Computed values

According to rev-vdW-DF2//r2SCAN+rVV10, the etch step (*Si)SiF3 + H2O(g) → *SiH + SiF3(OH)(g) (H2O breaking the last Si-Si back bond; once the site has reacted with 2 F2) on Si(111), with one F on each top Si atom (1.15 nm² cell) (remark: not checked against measurements; an adsorbed atom starts beneath the surface) has a reactant adsorption energy (negative if bound) of -0.37 eV.